DFT results

- As2BiSbSe2Te4 (Pm): LAK (remark: doubtful: it includes the strain energy of another functional's geometry) ΔH_mix relative to Bi3SbSe2Te4 (R3m) and As3SbSe2Te4 (R3m) 13.48 meV atom⁻¹